Simulation summary

r²SCAN+rVV10 gives dicobalt hexacarbonyl tert-butylacetylene adsorbed on Si(100)-(2×1), with one OH and one H on each dimer, and every OH on the same side of the row (coverage 0.42 per nm², intact) a slab deformation energy of 0.06 eV, an E(adsorbate in adsorbed geometry) − E(relaxed free adsorbate) of 0.01 eV, an interaction energy (E_int) of the distorted fragments, adsorbate and surface of -0.84 eV and a non-local dispersion part of the adsorption energy of -0.53 eV.
r²SCAN+rVV10 predicts that SiH4 adsorbed on hydroxylated α-Al2O3(0001), with 5.1 terminal OH and 5.1 bridging OH per nm² (coverage 0.73 per nm², intact) has a slab deformation energy of 0.03 eV, an E(adsorbate in adsorbed geometry) − E(relaxed free adsorbate) of 0.00 eV, an interaction energy (E_int) of the distorted fragments, adsorbate and surface of -0.32 eV, a non-local dispersion part of the adsorption energy of -0.16 eV, a ΔZPVE upon adsorption of 0.06 eV and an ω_max of the adsorbate (harmonic) of 2242 cm^-1.
r²SCAN+rVV10 gives SiMe3(NMe2) adsorbed on α-cristobalite SiO2(101) with 4.9 single silanols per nm² (coverage 0.61 per nm², intact) a slab deformation energy of 0.25 eV, an E(adsorbate in adsorbed geometry) − E(relaxed free adsorbate) of 0.05 eV, an interaction energy (E_int) of the distorted fragments, adsorbate and surface of -1.32 eV and a non-local dispersion part of the adsorption energy of -0.38 eV.
r²SCAN+rVV10 gives Si(nPr)(OMe)3 adsorbed on hydroxylated monoclinic HfO2(-111), with 2.3 terminal OH and 2.3 bridging OH per nm² (coverage 0.76 per nm², intact) a slab deformation energy of 1.11 eV, an E(adsorbate in adsorbed geometry) − E(relaxed free adsorbate) of 3.65 eV, an interaction energy (E_int) of the distorted fragments, adsorbate and surface of -7.07 eV and a non-local dispersion part of the adsorption energy of -0.84 eV.
r²SCAN+rVV10 gives C₂F₄/Cu(111), clean surface (coverage 1.14 per nm², intact) a slab deformation energy of 0.10 eV, an E(adsorbate in adsorbed geometry) − E(relaxed free adsorbate) of 4.11 eV, an interaction energy (E_int) of the distorted fragments, adsorbate and surface of -4.82 eV, a non-local dispersion part of the adsorption energy of -0.38 eV, a ΔZPVE upon adsorption of -0.04 eV and an ω_max of the adsorbate (harmonic) of 1152 cm^-1.
r²SCAN+rVV10 gives XeF₂ bound to hydroxylated monoclinic ZrO₂(1̄11), areal density of bridging OH 4.5/nm² (coverage 0.75 per nm², intact) (remark: at best metastable, as a reacted form is lower in r2SCAN+rVV10) a slab deformation energy of 0.13 eV, an E(adsorbate in adsorbed geometry) − E(relaxed free adsorbate) of 0.05 eV, an interaction energy (E_int) of the distorted fragments, adsorbate and surface of -0.98 eV, a non-local dispersion part of the adsorption energy of -0.28 eV, a ΔZPVE upon adsorption of 0.02 eV and an ω_max of the adsorbate (harmonic) of 545 cm^-1.
r²SCAN+rVV10 gives Hf(OEt)4 adsorbed on Ru(0001), with a quarter layer of O in hcp hollows (2×2) (coverage 0.57 per nm², intact) a slab deformation energy of 0.37 eV, an E(adsorbate in adsorbed geometry) − E(relaxed free adsorbate) of 1.86 eV, an interaction energy (E_int) of the distorted fragments, adsorbate and surface of -5.47 eV and a non-local dispersion part of the adsorption energy of -1.36 eV.
r²SCAN+rVV10 predicts that Cl* on clean Co(0001) (coverage 1.19 per nm²) has a slab deformation energy of 0.09 eV, an interaction energy (E_int) of the distorted fragments, adsorbate and surface of -4.09 eV, a non-local dispersion part of the adsorption energy of -0.18 eV, a ΔZPVE upon adsorption of 0.03 eV and an ω_max of the adsorbate (harmonic) of 309 cm^-1.